Computed values

crystal & symmetry & system & theory & remark & volume [Å³/atom] \\
\hline
FePd & Pm-3m & at 4.5 GPa & PET-OMat-S (machine-learned potential) & not the ground state & 13.1 \\
TaVO4 & Cmmm & - & CHGNet 0.3.0 (machine-learned potential) & not the ground state & 11.5 \\